Si vacancy with added H near the interface of amorphous SiO$_2$ on amorphous InGaZnO$_4$, 1.8 Å into the amorphous SiO2 from interface 1
functional: HSE06
remark: one site in one model; includes a wider rearrangement of the stack; this method missed its lab check
transition level above valence band of amorphous InGaZnO4 (+1/-1): 2.12 eV

clean (111) surface of palladium, O atom (in OH; bonded to H, and to Pd of the surface; accepting an H bond from O) of reacted H2O2 (split into 2 × OH (on Pd)), coverage 0.95 per nm²
functional: r²SCAN on r²SCAN+rVV10 geometries
remark: other products may be lower
Bader charge of O (ground state): -1.06 e
Bader charge of O (with the core hole, counting its charge): -0.82 e
adsorbate's gain of Bader electrons with the core hole (which overstates the charge transfer): 0.55

niobium (space group Im-3m), isolated [100] nanowire with a diameter of 2.05 nm, made, 60 atoms per repeat, 300 K, current along the wire
functional: r²SCAN
remark: not checked against measurements; the k-mesh may miscount a channel
ballistic conductance: 50.6 G₀
ballistic conductance per cross-sectional area: 1.19 ×10¹⁵ S/m²
ratio to the bulk's ballistic conductance per area: 0.622
ratio to the bulk's conductivity (at the same constant relaxation time): 0.469

a 6-atom Zn cluster on hydroxylated monoclinic HfO2(-111), with 2.3 terminal OH and 2.3 bridging OH per nm², lowest form found, unreacted with the surface
functional: r²SCAN+rVV10
remark: this method missed its lab check
binding energy per atom against isolated adatoms (positive if bound): 0.26 eV
energy to detach one atom as an isolated adatom: 0.18 eV
energy per atom relative to the bulk metal: 0.95 eV
binding energy per atom against free atoms (positive if bound): 0.74 eV
energy to split into adsorbed clusters of 4 and 2 atoms: 0.67 eV
energy to split into adsorbed clusters of 3 and 3 atoms: 1.08 eV

the reaction Zr(CH3CH(CH2)CH3)F3* → ZrF3* + CH3CH(CH2)CH3* on Al-terminated D023-ZrAl3(110)
functional: harmonic transition-state theory on RPBE//rev-vdW-DF2
log10 of the forward rate constant in s⁻¹ (200 °C): 2.2
log10 of the forward rate constant in s⁻¹ (300 °C): 4.1
log10 of the forward rate constant in s⁻¹ (400 °C): 5.5
log10 of the backward rate constant in s⁻¹ (300 °C, per site at unit coverages): 4.3

hafnium silicate (space group I4$_1$/amd), Hf-site Cu, charge +1, spin 2, about C1 symmetry, nucleus: Si with 4 O at 1.60 to 1.71 Å, 4.11 Å from the atom with the most spin
functional: r²SCAN on HSE06 geometries
remark: a lower, rearranged state exists
net spin on the atom (in its Voronoi cell): -0.012 electrons

gas-phase protolysis Rh(CH2CHCHCH2)Cp + CH3C(O)OH → Rh(CH2CHCHCH2)(CH3C(O)O) + CpH
functional: PW6B95-D3(BJ)//ωB97X-D3(BJ)
remark: the same calculation in ωB97M-V missed its lab check on activation energies
activation enthalpy at 298 K (from separated reactants, singlet path): 121.4 kJ/mol

uncovered (110) surface of GeO$_2$ with the rutile structure, ordered monolayer of the thiol C8H18S (R-SH → RS* + H*, R = octyl, H* on a surface anion), 4.2 molecules per nm², 3 per cell
functional: BEEF-vdW on rev-vdW-DF2 geometries
remark: this kind of calculation missed its lab check; sensitive to the slab's thickness; such changes were mostly too negative; not every molecule is bonded to the surface; protons moved, so the layer isn't quite the equation's product
change in work function on coating (the step in the vacuum level, with no band bending): -1.68 eV

gallium arsenide, As-site C next to Ga on the As site, charge -1, Cs symmetry, local vibrational mode: the 3rd highest of 3
functional: r²SCAN
remark: the structure may be metastable in r2SCAN; a nearby empty level may soften the modes too much; may depend on the cell's size and k-points
isotope shift of the harmonic wavenumber (¹³C in place of ¹²C at the defect's C): -20.5 cm-1

h-boron nitride (space group P6$_3$/mmc), B-site Al next to N-site O, at the measured lattice, charge 0, spin 1/2, about Cs symmetry, nucleus: N with 2 B at 1.40 to 1.42 Å and 1 Al at 1.78 Å, 3.66 Å from the atom with the most spin, mean of 2 alike
functional: PBEsol on HSE06 geometries
isotropic ¹⁴N hyperfine coupling a: 2.68 MHz
axial ¹⁴N hyperfine coupling b (A∥ = a + 2b): 0.46 MHz
quadrupole coupling eQVzz/h of ¹⁴N: -1.78 MHz
net spin on the atom (in its Voronoi cell): 0.007 electrons

trimolybdenum silicide (space group Pm-3n), isolated [111] nanowire with a diameter of 0.59 nm, made, 16 atoms per repeat, as Mo12Si4
functional: r²SCAN
remark: not checked against measurements; magnetic here, unlike the bulk, perhaps spuriously
excess energy over the bulk crystal (0 K): 1.856 eV/atom
excess energy per nominal surface area (0 K): 3.02 J/m²

MgZnO$_2$ (Pmc2₁) with 12.5% W substitution for Zn (2.6×10²¹ cm⁻³), ordered alloy, periodic array of neutral dopants, at the undoped r2SCAN lattice, site symmetry m, no spin-orbit coupling
functional: r²SCAN
remark: not checked against measurements; the host is distorted throughout the cell; another form is close in energy, and other methods may prefer it; the valence band edge is ill-defined
calculated mean energy of the minority-spin impurity band in the gap (above the valence band edge): 1.67 eV
calculated bottom of the minority-spin impurity band in the gap (above the valence band edge): 1.14 eV
calculated top of the minority-spin impurity band in the gap (above the valence band edge): 1.86 eV
filling of the minority-spin impurity band in the gap: 100 %
share on W of the minority-spin impurity band in the gap: 2 %
share on W's neighbors of the minority-spin impurity band in the gap: 2 %

corundum (alumina), Al-site Ir, charge -1, spin 1/2, about C1 symmetry, nucleus: O with 3 Al at 1.78 to 1.93 Å and 1 Ir at 2.27 Å, 2.27 Å from the atom with the most spin
functional: PBEsol on HSE06 geometries
isotropic ¹⁷O hyperfine coupling a: -114 MHz
axial ¹⁷O hyperfine coupling b (A∥ = a + 2b): -20.9 MHz
quadrupole coupling eQVzz/h of ¹⁷O: 1.97 MHz
net spin on the atom (in its Voronoi cell): 0.138 electrons

cubic scandium oxide, vacancy on the O sublattice next to a H interstitial defect, charge +1, C1 symmetry, local vibrational mode: the 2nd highest of 3
functional: RPBE at r²SCAN's lattice
remark: the H fills the vacancy
harmonic wavenumber: 947 cm-1

bare wurtzite ZnO(10-10), ordered monolayer of the carboxylic acid C3H6O2 (R-COOH → RCOO* + H*, R = ethyl, H* on a surface anion), 4.47 molecules per nm², 3 per cell
functional: rev-vdW-DF2
remark: this kind of calculation missed its lab check
monolayer thickness (from the uncoated surface's top atom to the molecules', not counting H): 4.5 Å

near-interface C interstitial in nitrided SiO$_2$/4H-SiC on the polar faces, 5.9 Å into the 4H-SiC from interface 1, the Si face, (0001), of 4H-SiC against nitrided SiO2, bonded to 1 C + 2 Si at charge +2, bonded to 1 C + 3 Si at charge -2
functional: HSE06
remark: one site in one model; this method missed its lab check
isotropic C-13 hyperfine coupling of the atom with the most spin (charge state 0): 19.5 MHz

gallium nitride, Ga-site Be next to N-site P, charge 0, spin 1/2, about Cs symmetry, nucleus: Ga with 3 N at 1.92 to 1.94 Å and 1 P at 2.24 Å, 2.24 Å from the atom with the most spin, mean of 2 alike
functional: PBEsol on HSE06 geometries
remark: the sign means little, as η is near 1
quadrupole coupling eQVzz/h of ⁶⁹Ga: -6.08 MHz

gas-phase dissociation Mg(OiPr)2 → Mg(OiPr) + OiPr
functional: B2GP-PLYP-D3(BJ)//ωB97X-D3(BJ)
remark: not checked against measurements
bond dissociation energy at 0 K: 4.11 eV

amorphous Y$_2$Si$_2$O$_7$ network, reaction Y-O + NH3 → Y-NH2 + H-O of one molecule with one Y-O bond, at the bond with the lowest transition state found
functional: r²SCAN+rVV10
remark: barely checked against measurements; a learned potential made the glass; probably about 0.2 eV too low, to judge by coupled cluster on molecules; the search is unsure in glasses with a metal; the attacked bond doesn't fully break
activation barrier (from the molecule's lowest state beside the bond): 0.72 eV

individual P atom on the (100) surface of Ir
functional: PBEsol
remark: not checked against measurements
adsorption energy from the free atom (negative if bound): -6.986 eV

first intermediate in the aqueous cleavage of the Si-Si bond of SiF3-SiF3 (a cluster model of silicon) by OH⁻, 3 further explicit waters, etchant at 1 mol/L, associative path; at this point: adduct
functional: B3LYP-D4/C-PCM
Si-Si distance (bond to the leaving group): 2.348 Å
Si-O distance (new bond): 1.655 Å
angle between the new bond and the bond to the leaving group: 120 degrees

CH$_3$CH$_2$OH* → CH$_2$CH$_2$OH* + H* on Mo(110) precovered with 2.7 CH$_2$CHCH$_2$/nm², 1.12 nm² cell
functional: RPBE//rev-vdW-DF2
remark: not checked against measurements
reaction energy (each species adsorbed separately): 0.07 eV

trinickel silicide (space group Pm-3m), Ni-site Os, rich limits set by the pure elements or spontaneous vacancies, ignoring other compounds
functional: RPBE on r²SCAN geometries
remark: not checked against measurements
solution energy (Ni-rich, Os from bulk Os): 1.19 eV
solution energy (Si-rich, Os from bulk Os): 0.62 eV

Si (space group Fd-3m), ordered alloy with Te on 1 of 16 Si sites, neutral Si15Te cell of symmetry R3m, in tension along [111], other stresses relaxed
functional: r²SCAN
remark: the cell distorts with no load, and only one orientation of that was followed; a metastable form, as the cell has a lower one with no load
strain energy (at 1% tensile strain): 1.0 meV/atom
strain energy (at 2.5% tensile strain): 6.0 meV/atom
strain energy (at 5% tensile strain): 23.7 meV/atom
strain energy (at 7.5% tensile strain): 52.1 meV/atom
strain energy (at 10% tensile strain): 89.5 meV/atom
strain energy (at 12.5% tensile strain): 134.0 meV/atom